formula & space group & theory & energy spacing of the two uppermost valence bands [eV] \\
\hline
vacancy-ordered double perovskite Rb2PtBr6 & Fm-3m & r²SCAN+rVV10 & 0.00 \\
sodium thallium platinum oxide Na2Tl2PtO6 & C2/m & r2SCAN meta-GGA & 0.00 \\
cesium lithium cadmium oxide CsLiCdO2 & C2/m & r2SCAN meta-GGA & 0.00 \\
Fr2PdBr6 & Fm-3m & r²SCAN+rVV10 & 0.00 \\
cesium beryllium protactinium sulfide CsBePaS4 & P21/m & r²SCAN+rVV10 & 0.46 \\
strontium calcium technetium nitride Sr3CaTc2N6 & P-3m1 & r2SCAN meta-GGA & 0.66 \\
Sn5O(PO4)6 & R-3 & r2SCAN meta-GGA & 0.00 \\
thallium yttrium selenide TlYSe2 & R-3m & r²SCAN+rVV10 & 1.03 \\
Rb2ZnAsH & P21/m & r²SCAN+rVV10 & 0.00 \\
potassium zinc tungsten oxide K4ZnW3O12 & P-1 & r2SCAN meta-GGA & 0.00 \\
cesium rubidium potassium iodide CsRb2KI4 & P2/m & r²SCAN+rVV10 & 0.00 \\
Sr4AsPCl2 & P2/m & r²SCAN+rVV10 & 0.01 \\
In2HfI4Br2 & C2/m & r²SCAN+rVV10 & 0.24 \\
C13H15IO4 & P1 & r²SCAN+rVV10 & 0.04 \\
rubidium sodium gallium iodide RbNa2GaI4 & P2/m & r²SCAN+rVV10 & 0.68 \\
Rb2LiAlF6 & R-3m & r2SCAN meta-GGA & 0.04 \\